Computed values

## a-Al₂O₃ surface, OH coverage 7.2 nm⁻², reaction O-H* + ZnEt2 → O-ZnEt* + C2H6 (first ligand exchange), 1.11 nm² cell
transition-state theory on rev-vdW-DF2//r2SCAN+rVV10 results
remark: r2SCAN+rVV10 missed its lab check on barriers; one patch of a glass that a learned potential made
log10 of the rate constant of crossing the barrier in s⁻¹ (from the adsorbed state, 100 °C): 8.8
log10 of the rate constant of crossing the barrier in s⁻¹ (from the adsorbed state, 200 °C): 9.5
log10 of the rate constant of crossing the barrier in s⁻¹ (from the adsorbed state, 300 °C): 10.0
log10 of the rate constant of crossing the barrier in s⁻¹ (from the adsorbed state, 400 °C): 10.3